First-principles data

PBEsol on HSE06 geometries predicts that an interstitial Rh atom (Rh_i) in 4H-carborundum (4H polytype, charge 0, spin 1/2, about C1 symmetry, nucleus: C with 4 Si at 1.86 to 1.89 Å, 2.74 Å from the atom with the most spin) has a ¹³C isotropic hyperfine parameter a_iso of 15.3 MHz, a b(¹³C) (where A∥ = a + 2b) of 2.84 MHz and a spin density integrated over the atom's Voronoi cell of 0.027 electrons. DD-PBE0 on HSE06 geometries predicts that Ge on C's site next to N on C's site in C in Fd-3m (charge 0, spin 1/2, about Cs symmetry, nucleus: C with 3 C at 1.49 Å, with the most spin) has a ¹³C isotropic hyperfine parameter a_iso of 168 MHz, a b(¹³C) (where A∥ = a + 2b) of 66.9 MHz and a spin density integrated over the atom's Voronoi cell of 0.558 electrons.